Compound, Symmetry, Theory, Basal-plane resistivity due to electron-phonon scattering at room temperature [μΩ-cm], ρ_ph(300 K) along c [μΩ-cm], Dimensionless electron–phonon coupling λ_el-ph, 300 K electron mean free path [nm]
IrRh2Pt, No. 139, DFT-r2SCAN, 6.655, 9.859, 0.391, 6.935
Mg3Rh4Al, No. 123, DFT-r2SCAN, 4.259, 6.221, 0.165, 21.14